[r2SCAN+D3(BJ)] K2YSbS4 (space group P2/m), neutral Cu interstitial, 32-atom cell, from the pure elements: E_form = 1.48 eV
[PET-OMat-S (machine-learned potential)] Ir5GaAl4 (space group P4/mmm), neutral Ga-on-Ir antisite (site 1 of 3), 40-atom cell, from the pure elements: E_form = 2.78 eV
[vdW-DF3-opt2] SbGaTe3 (space group P-1), neutral Te vacancy (site 1 of 3), 30-atom cell, from the pure elements (remark: doubtful: it includes the strain energy of another functional's geometry): E_form = 1.32 eV
[DFT-PBEsol] GaAlBN3 (space group P21), neutral Al vacancy, 36-atom cell, from the pure elements (remark: doubtful: the cell isn't fully relaxed): E_form = 8.00 eV
[DFT-r2SCAN] In7P2Sb5 (space group Cm, No. 8), neutral P vacancy (site 1 of 2), 42-atom cell, from the pure elements: E_form = 2.36 eV
[MACE-MPA-0 (machine-learned potential)] Y3Ir2Ga9 (space group C2/m, No. 12), neutral antisite Y on the Ir sublattice, 28-atom cell, from the pure elements: E_form = 1.59 eV
[MACE-MPA-0 (machine-learned potential)] Ba3CaSn2O9 (space group P-3m1), neutral Ba vacancy (site 1 of 2), 30-atom cell, from the pure elements: E_form = 8.39 eV
[SevenNet-l3i5+D3(BJ) (machine-learned potential)] InAl5P2As4 (space group P3m1, No. 156), neutral antisite Al on the In sublattice, 48-atom cell, from the pure elements: E_form = -0.91 eV
[PET-OMat-S (machine-learned potential)] NbRhPtZn (space group I-4m2, No. 119), neutral antisite Rh on the Zn sublattice, 32-atom cell, from the pure elements: E_form = -0.31 eV
[DFT-HSE06] Sc3PtGa5 (space group P-62m, No. 189), neutral antisite Pt on the Sc sublattice, 27-atom cell, from the pure elements (remark: doubtful: it includes the strain energy of another functional's geometry): E_form = 2.12 eV
[DFT-HSE06] LuScB2O6 (space group R-3, No. 148), neutral Sc vacancy, 40-atom cell, from the pure elements (remark: doubtful: it includes the strain energy of another functional's geometry): E_form = 16.69 eV
[PET-OMat-S (machine-learned potential)] KAgCl3 (space group C2/c, No. 15), neutral Ag vacancy, 30-atom cell, from the pure elements (remark: doubtful: it relaxed to a cell whose proportions differ from the given one's by over 8%): E_form = 2.18 eV